Relaxed structures from a DFT study of RuO2 (P42/mnm); rutile-type structure, in tension along [110]

They can include metastable forms, forms that only their symmetry keeps from distorting, and reference structures, such as a clean host or a free molecule. Many lattices were held, and may come from another functional.

The crystal (RuO2), relaxed in r2SCAN with its tensile strain held at 1% and its other strains free:
{"group": "Cmmm", "cell": {"a": 6.338, "b": 6.398, "c": 3.096}, "sites": [["O", "4h", 0.195, 0, 0.5], ["O", "4i", 0, 0.3047, 0], ["Ru", "2a", 0, 0, 0], ["Ru", "2c", 0, 0.5, 0.5]]}

The crystal (RuO2), relaxed in r2SCAN with its tensile strain held at 2.5% and its other strains free:
{"group": "Cmmm", "cell": {"a": 6.341, "b": 6.493, "c": 3.079}, "sites": [["O", "4h", 0.1954, 0, 0.5], ["O", "4i", 0, 0.3037, 0], ["Ru", "2a", 0, 0, 0], ["Ru", "2c", 0, 0.5, 0.5]]}

The crystal (RuO2), relaxed in r2SCAN with its tensile strain held at 5% and its other strains free:
{"group": "Cmmm", "cell": {"a": 6.349, "b": 6.651, "c": 3.053}, "sites": [["O", "4h", 0.1962, 0, 0.5], ["O", "4i", 0, 0.3027, 0], ["Ru", "2a", 0, 0, 0], ["Ru", "2c", 0, 0.5, 0.5]]}

The crystal (RuO2), relaxed in r2SCAN with its tensile strain held at 7.5% and its other strains free:
{"group": "Cmmm", "cell": {"a": 6.367, "b": 6.81, "c": 3.02}, "sites": [["O", "4h", 0.1971, 0, 0.5], ["O", "4i", 0, 0.3018, 0], ["Ru", "2a", 0, 0, 0], ["Ru", "2c", 0, 0.5, 0.5]]}

The crystal (RuO2), relaxed in r2SCAN with its tensile strain held at 10% and its other strains free:
{"group": "Cmmm", "cell": {"a": 6.624, "b": 6.968, "c": 2.796}, "sites": [["O", "4h", 0.2092, 0, 0.5], ["O", "4i", 0, 0.2918, 0], ["Ru", "2a", 0, 0, 0], ["Ru", "2c", 0, 0.5, 0.5]]}

The crystal (RuO2), relaxed in r2SCAN with its tensile strain held at 6.25% and its other strains free:
{"group": "Cmmm", "cell": {"a": 6.357, "b": 6.731, "c": 3.037}, "sites": [["O", "4h", 0.1966, 0, 0.5], ["O", "4i", 0, 0.3024, 0], ["Ru", "2a", 0, 0, 0], ["Ru", "2c", 0, 0.5, 0.5]]}

The crystal (RuO2), relaxed in r2SCAN with its tensile strain held at 9.69% and its other strains free:
{"group": "Cmmm", "cell": {"a": 6.431, "b": 6.949, "c": 2.947}, "sites": [["O", "4h", 0.1997, 0, 0.5], ["O", "4i", 0, 0.2973, 0], ["Ru", "2a", 0, 0, 0], ["Ru", "2c", 0, 0.5, 0.5]]}

The crystal (RuO2), relaxed in r2SCAN with its tensile strain held at 9.38% and its other strains free:
{"group": "Cmmm", "cell": {"a": 6.421, "b": 6.929, "c": 2.958}, "sites": [["O", "4h", 0.1994, 0, 0.5], ["O", "4i", 0, 0.298, 0], ["Ru", "2a", 0, 0, 0], ["Ru", "2c", 0, 0.5, 0.5]]}

The crystal (RuO2), relaxed in r2SCAN with its tensile strain held at 9.69% and its other strains free:
{"group": "Cmmm", "cell": {"a": 6.624, "b": 6.949, "c": 2.799}, "sites": [["O", "4h", 0.2091, 0, 0.5], ["O", "4i", 0, 0.2918, 0], ["Ru", "2a", 0, 0, 0], ["Ru", "2c", 0, 0.5, 0.5]]}

The crystal (RuO2), relaxed in r2SCAN with its tensile strain held at 8.75% and its other strains free:
{"group": "Cmmm", "cell": {"a": 6.392, "b": 6.889, "c": 2.988}, "sites": [["O", "4h", 0.1982, 0, 0.5], ["O", "4i", 0, 0.3, 0], ["Ru", "2a", 0, 0, 0], ["Ru", "2c", 0, 0.5, 0.5]]}

The crystal (RuO2), relaxed in PBEsol with its tensile strain held at 1% and its other strains free:
{"group": "Cmmm", "cell": {"a": 6.32, "b": 6.379, "c": 3.081}, "sites": [["O", "4h", 0.1942, 0, 0.5], ["O", "4i", 0, 0.3054, 0], ["Ru", "2a", 0, 0, 0], ["Ru", "2c", 0, 0.5, 0.5]]}

The crystal (RuO2), relaxed in PBEsol with its tensile strain held at 2.5% and its other strains free:
{"group": "Cmmm", "cell": {"a": 6.326, "b": 6.474, "c": 3.064}, "sites": [["O", "4h", 0.1948, 0, 0.5], ["O", "4i", 0, 0.3044, 0], ["Ru", "2a", 0, 0, 0], ["Ru", "2c", 0, 0.5, 0.5]]}

The crystal (RuO2), relaxed in PBEsol with its tensile strain held at 5% and its other strains free:
{"group": "Cmmm", "cell": {"a": 6.341, "b": 6.632, "c": 3.031}, "sites": [["O", "4h", 0.1958, 0, 0.5], ["O", "4i", 0, 0.303, 0], ["Ru", "2a", 0, 0, 0], ["Ru", "2c", 0, 0.5, 0.5]]}

The crystal (RuO2), relaxed in PBEsol with its tensile strain held at 7.5% and its other strains free:
{"group": "Cmmm", "cell": {"a": 6.607, "b": 6.79, "c": 2.806}, "sites": [["O", "4h", 0.2087, 0, 0.5], ["O", "4i", 0, 0.2913, 0], ["Ru", "2a", 0, 0, 0], ["Ru", "2c", 0, 0.5, 0.5]]}

The crystal (RuO2), relaxed in PBEsol with its tensile strain held at 3.75% and its other strains free:
{"group": "Cmmm", "cell": {"a": 6.334, "b": 6.553, "c": 3.047}, "sites": [["O", "4h", 0.1953, 0, 0.5], ["O", "4i", 0, 0.3036, 0], ["Ru", "2a", 0, 0, 0], ["Ru", "2c", 0, 0.5, 0.5]]}

The crystal (RuO2), relaxed in PBEsol with its tensile strain held at 4.37% and its other strains free:
{"group": "Cmmm", "cell": {"a": 6.337, "b": 6.592, "c": 3.04}, "sites": [["O", "4h", 0.1955, 0, 0.5], ["O", "4i", 0, 0.3033, 0], ["Ru", "2a", 0, 0, 0], ["Ru", "2c", 0, 0.5, 0.5]]}

The crystal (RuO2), relaxed in PBEsol with its tensile strain held at 6.25% and its other strains free:
{"group": "Cmmm", "cell": {"a": 6.364, "b": 6.711, "c": 3.002}, "sites": [["O", "4h", 0.1969, 0, 0.5], ["O", "4i", 0, 0.301, 0], ["Ru", "2a", 0, 0, 0], ["Ru", "2c", 0, 0.5, 0.5]]}

The crystal (RuO2), relaxed in PBEsol with its tensile strain held at 7.19% and its other strains free:
{"group": "Cmmm", "cell": {"a": 6.41, "b": 6.77, "c": 2.957}, "sites": [["O", "4h", 0.1992, 0, 0.5], ["O", "4i", 0, 0.2978, 0], ["Ru", "2a", 0, 0, 0], ["Ru", "2c", 0, 0.5, 0.5]]}

The crystal (RuO2), relaxed in PBEsol with its tensile strain held at 6.88% and its other strains free:
{"group": "Cmmm", "cell": {"a": 6.389, "b": 6.751, "c": 2.977}, "sites": [["O", "4h", 0.1981, 0, 0.5], ["O", "4i", 0, 0.2992, 0], ["Ru", "2a", 0, 0, 0], ["Ru", "2c", 0, 0.5, 0.5]]}

The crystal (RuO2), relaxed in RPBE with its tensile strain held at 1% and its other strains free:
{"group": "Cmmm", "cell": {"a": 6.453, "b": 6.515, "c": 3.123}, "sites": [["O", "4h", 0.1948, 0, 0.5], ["O", "4i", 0, 0.305, 0], ["Ru", "2a", 0, 0, 0], ["Ru", "2c", 0, 0.5, 0.5]]}

The crystal (RuO2), relaxed in RPBE with its tensile strain held at 2.5% and its other strains free:
{"group": "Cmmm", "cell": {"a": 6.458, "b": 6.612, "c": 3.107}, "sites": [["O", "4h", 0.1952, 0, 0.5], ["O", "4i", 0, 0.3044, 0], ["Ru", "2a", 0, 0, 0], ["Ru", "2c", 0, 0.5, 0.5]]}

The crystal (RuO2), relaxed in RPBE with its tensile strain held at 5% and its other strains free:
{"group": "Cmmm", "cell": {"a": 6.468, "b": 6.773, "c": 3.079}, "sites": [["O", "4h", 0.1958, 0, 0.5], ["O", "4i", 0, 0.3038, 0], ["Ru", "2a", 0, 0, 0], ["Ru", "2c", 0, 0.5, 0.5]]}

The crystal (RuO2), relaxed in RPBE with its tensile strain held at 7.5% and its other strains free:
{"group": "Cmmm", "cell": {"a": 6.498, "b": 6.935, "c": 3.034}, "sites": [["O", "4h", 0.197, 0, 0.5], ["O", "4i", 0, 0.302, 0], ["Ru", "2a", 0, 0, 0], ["Ru", "2c", 0, 0.5, 0.5]]}

The crystal (RuO2), relaxed in RPBE with its tensile strain held at 10% and its other strains free:
{"group": "Cmmm", "cell": {"a": 6.709, "b": 7.096, "c": 2.847}, "sites": [["O", "4h", 0.2081, 0, 0.5], ["O", "4i", 0, 0.2936, 0], ["Ru", "2a", 0, 0, 0], ["Ru", "2c", 0, 0.5, 0.5]]}

The crystal (RuO2), relaxed in RPBE with its tensile strain held at 6.25% and its other strains free:
{"group": "Cmmm", "cell": {"a": 6.482, "b": 6.854, "c": 3.058}, "sites": [["O", "4h", 0.1964, 0, 0.5], ["O", "4i", 0, 0.303, 0], ["Ru", "2a", 0, 0, 0], ["Ru", "2c", 0, 0.5, 0.5]]}

The crystal (RuO2), relaxed in RPBE with its tensile strain held at 9.38% and its other strains free:
{"group": "Cmmm", "cell": {"a": 6.688, "b": 7.056, "c": 2.869}, "sites": [["O", "4h", 0.207, 0, 0.5], ["O", "4i", 0, 0.294, 0], ["Ru", "2a", 0, 0, 0], ["Ru", "2c", 0, 0.5, 0.5]]}

The crystal (RuO2), relaxed in RPBE with its tensile strain held at 9.06% and its other strains free:
{"group": "Cmmm", "cell": {"a": 6.677, "b": 7.035, "c": 2.88}, "sites": [["O", "4h", 0.2064, 0, 0.5], ["O", "4i", 0, 0.2942, 0], ["Ru", "2a", 0, 0, 0], ["Ru", "2c", 0, 0.5, 0.5]]}

The crystal (RuO2), relaxed in RPBE with its tensile strain held at 8.75% and its other strains free:
{"group": "Cmmm", "cell": {"a": 6.551, "b": 7.015, "c": 2.981}, "sites": [["O", "4h", 0.1998, 0, 0.5], ["O", "4i", 0, 0.299, 0], ["Ru", "2a", 0, 0, 0], ["Ru", "2c", 0, 0.5, 0.5]]}
